Formula & Symmetry & Method & O-site Vzz [×10²¹ V/m²] & Asymmetry parameter of the electric field gradient at O & Magnitude of e²qQ/h at the O site [MHz] & Highest-frequency O NQR line [MHz] & S-site Vzz [×10²¹ V/m²] & Asymmetry parameter of the electric field gradient at S \\
\hline
Ca5As2OS & Cmc2_1 & r2SCAN meta-GGA & 2.62 & 0.54 & 1.62 & 0.463 & 1.25 & 0.91 \\